| formula | space group | system | theory | remark | result |
|---|---|---|---|---|---|
| Zr₂Rh₂Au | P4/mbm | - | WC | - | density of electronic states g(E) within roughly 0.4 eV on either side of the Fermi level 0.697 states/eV per atom |
| Ba₃Lu₂O₆ | I4/mmm | (101)-oriented surface, film thickness 4.2 Å | HISS+SOC | - | calculated electronic band gap 4.14 eV |
| HfGe2Si3N8 | R-3m | - | DFT (r2SCAN) | - | lattice parameter a 5.727 Å; cell parameter along the c axis 14.31 Å |
| BaZrN2 | - | (100) film, about 10 Å thick, with Sr for the outermost Ba | vdW-DF3-opt2 | - | ionisation energy 3.17 eV |
| Rb₃KAg₂P₂ | Pm | V_K⁰, supercell size: 32 atoms | hybrid DFT (HSE06) | - | calculated largest spacing between adjacent energy levels near the Fermi level 1.608 eV; calculated energy gap between occupied and unoccupied states 0.000 eV; total spin magnetic moment of the cell 1 Bohr magnetons; largest atomic spin magnetic moment 0.137 Bohr magnetons |
| Pd₃ZnIn₂ | P4/mmm | (101)-oriented surface, film thickness 12.0 Å | mTASK | - | density of electronic states g(E) within roughly 0.2 eV on either side of the Fermi level 0.321 states/eV per atom |
| Y₂GeSb | - | (001)-oriented film, ~8 Å thick, indexed on the ordered crystal's axes | DFT (r2SCAN) | - | density of electronic states g(E) within roughly 0.2 eV on either side of the Fermi level 0.341 states/eV per atom |
| V₂MnMo | P4/mmm | - | DFT (r2SCAN) | doubtful | formation energy referenced to the Pm3̄m phases of VMo and VMn 67.74 meV per atom |